Crystal & Symmetry & Theory & G$_H$ [GPa] & Isotropic Young's modulus in the Voigt–Reuss–Hill (VRH) scheme [GPa] & Maximum zone-centre vibrational frequency of the computational cell [cm^-1] & Mixing enthalpy with respect to P21 CdZn$_2$O$_3$ and P21 CdMg$_2$O$_3$ [meV per atom] & Voigt-Reuss-Hill Poisson ratio ν$_{VRH}$ & Polycrystalline longitudinal sound velocity [km s⁻¹] \\
\hline
CdMgZnO3 & Cmc21 & MACE-MPA-0 (machine-learned potential) & 30.64 & 83.67 & 551.4 & -10.13 & 0.365 & 5.326 \\